First-principles data

Q: What does DD-PBE0 on HSE06 geometries give for Fe on Sn's site in rutile SnO2 [P42/mnm] (charge 0, spin 2, about D2h symmetry, nucleus: Sn with 6 O at 2.04 to 2.08 Å, 3.7 Å from the atom with the most spin, mean of 4 alike) (remark: the isotropic part lacks core polarization)?
A: The isotropic component of the tin-119 hyperfine tensor is -8.73 MHz and the axial component b of the tin-119 hyperfine tensor (A∥ = A_iso + 2b) is -1.49 MHz.